Compound  Space group  System  Method  Result
WTi2VO8  Pmmm, orthorhombic  uniaxially strained by -1% along [100]  GGA-PBE  a-axis lattice constant 2.895 Å; length of lattice vector b 6.617 Å; cell length c 6.748 Å; density 5.890 g/cm^3; mean nearest-neighbour (NN) spacing 1.965 Å; shortest center-to-vertex distance in the O coordination polyhedron 1.946 Å
InAlO3  C2/m  at 4 GPa  GGA-PBE  a-axis lattice constant 12.86 Å; length of lattice vector b 3.177 Å; cell length c 5.933 Å; density 5.303 g/cm^3; mean nearest-neighbour (NN) spacing 1.844 Å; shortest center-to-vertex distance in the Al coordination polyhedron 1.756 Å
Ag3Zn3CdSn  Pmm2, orthorhombic  -1.6% equibiaxial strain in (100)  GGA-PBEsol  a-axis lattice constant 3.201 Å; length of lattice vector b 8.365 Å; cell length c 5.327 Å; density 8.740 g/cm^3; mean nearest-neighbour (NN) spacing 2.700 Å; shortest center-to-vertex distance in the Sn coordination polyhedron 3.013 Å
Hg3S2Se  C2, monoclinic  +2% equibiaxial strain in (001)  PBE+D3(BJ)  a-axis lattice constant 7.426 Å; length of lattice vector b 4.314 Å; cell length c 18.93 Å; density 8.159 g/cm^3; mean nearest-neighbour (NN) spacing 2.422 Å; shortest center-to-vertex distance in the S coordination polyhedron 2.389 Å
InGaO3  R-3, rhombohedral  uniaxially strained by +1.6% along [0001]  GGA-PBEsol  a-axis lattice constant 5.213 Å; cell length c 14.30 Å; density 6.886 g/cm^3; mean nearest-neighbour (NN) spacing 1.990 Å; shortest center-to-vertex distance in the Ga coordination polyhedron 1.961 Å; d_max from Ga to its first coordination shell 2.070 Å
Hf2AuAl3  R-3m, rhombohedral  -  DFT-LDA  a-axis lattice constant 5.242 Å; cell length c 12.59 Å; density 10.56 g/cm^3; mean nearest-neighbour (NN) spacing 2.739 Å; shortest center-to-vertex distance in the Hf coordination polyhedron 3.045 Å; d_max from Hf to its first coordination shell 3.219 Å
MgZnO2  Pm  -1.5% biaxial strain in the (001) plane  GGA-PBE  a-axis lattice constant 5.154 Å; length of lattice vector b 3.253 Å; cell length c 11.54 Å; density 4.176 g/cm^3; mean nearest-neighbour (NN) spacing 1.982 Å; shortest center-to-vertex distance in the Mg coordination polyhedron 1.969 Å
Sr3HfMn2O9  P-3m1, trigonal  -  PBE+U  a-axis lattice constant 5.609 Å; cell length c 14.00 Å